MgO (Fm-3m), B on Mg's site next to Ti on Mg's site, charge +3, Cs symmetry by HSE06 at r2SCAN's lattice => average B–O bond length over 3 bonds to the defect B 1.400 angstrom